First-principles data

double perovskite LiLa2TaO6 by r2SCAN → C11 211 GPa, C12 63.1 GPa, C13 78.3 GPa, C22 134 GPa, C23 75.9 GPa, C33 167 GPa
GdY15O24 in C2 by r2SCAN → C11 240 GPa, C12 112 GPa, C13 92.6 GPa, C22 222 GPa, C23 112 GPa, C33 241 GPa
BiMnVO5 in No. 2 by r2SCAN+U → C24 1.1 GPa, C25 12.1 GPa, C26 11.0 GPa, C34 -11.8 GPa, C35 2.7 GPa, C36 -8.0 GPa
LaZnIn in No. 194 by r2SCAN → C11 135 GPa, C12 33.0 GPa, C13 38.6 GPa, C33 67.8 GPa, C44 48.4 GPa